Simulation summary

| formula | symmetry | system | method | calculated band gap [eV] | measured |
|---|---|---|---|---|---|
| LuLaO$_{3}$ | P3m1 | - | HSE06 hybrid DFT | 5.76 | LuLaO3 (perovskite, Pnma): optical gap = 5.6 eV |
| Zr$_{2}$AgInO$_{6}$ | I$\bar{4}$2m | - | r2SCAN meta-GGA | 1.56 | - |
| AlYN$_{2}$ | P4/mmm | on the lattice of YScN2 | DFT (PBEsol) | 0.00 | - |
| Cs$_{2}$CdSeSO$_{6}$ | R3m | under an applied pressure of 3 GPa | DFT-LDA | 3.27 | - |